Q: What does PBE+D3(BJ) give for Ge2RhVTe6 (R3)?
A: The DOS near E_F (about ±0.2 eV) is 0.398 states/eV per atom, the degree of spin polarisation around E_F is 76.82 % and the maximum atom-resolved spin moment is 1.979 μB.

Q: What does PBE give for monoclinic WP₂(110) (5.8 Å thin film)?
A: The DOS near E_F (about ±0.2 eV) is 0.508 states/eV per atom.

Task: estimate the PBEsol result for V₅S₄(110) (I4/m) (18.8 Å thin film).
Answer: DOS near E_F (about ±0.2 eV) 0.788 states/eV per atom

Q: What does rev-vdW-DF2 give for Ge₂Al₂S₅ (P3̄m1) (remark: doubtful)?
A: The DOS near E_F (about ±0.2 eV) is 0.030 states/eV per atom.

Task: estimate the revPBE result for the (010) surface of PtPdGeSi (Pmc21) (18.3 Å film).
Answer: DOS near E_F (about ±0.2 eV) 0.320 states/eV per atom

Q: What does PBE give for CoCu₂(111) (Fm3̄m) (16.0 Å thin film) (remark: doubtful: the cells may differ in a second way, such as a distortion that only some of them made, so their differences needn't come from the stated change)?
A: The DOS near E_F (about ±0.2 eV) is 1.397 states/eV per atom, the degree of spin polarisation around E_F is -77.03 % and the maximum atom-resolved spin moment is 1.862 μB.

Task: estimate the PBE result for GaVGe₂ (P3m1).
Answer: DOS near E_F (about ±0.2 eV) 0.708 states/eV per atom

Task: estimate the r2SCAN result for the (111) surface of L12 Cu3Au (Pm-3m) (4.4 Å film) (remark: doubtful).
Answer: DOS near E_F (about ±0.2 eV) 0.304 states/eV per atom

Q: What does PBE give for CoCrSi₂(001) (P2₁) (4.6 Å thin film)?
A: The DOS near E_F (about ±0.2 eV) is 0.704 states/eV per atom, the degree of spin polarisation around E_F is -23.82 % and the maximum atom-resolved spin moment is 2.473 μB.

Q: What does PBEsol+SOC give for a (001) film of RhGe (roughly 10 angstroms thick)?
A: The DOS near E_F (about ±0.2 eV) is 0.559 states/eV per atom.

Task: estimate the rev-vdW-DF2 result for a sheet of HfSeTe (P3m1) (1 layer).
Answer: DOS near E_F (about ±0.2 eV) 0.154 states/eV per atom

Q: What does LDA give for a sheet of NbSSe (P6₃mc) (4L)?
A: The DOS near E_F (about ±0.2 eV) is 0.871 states/eV per atom.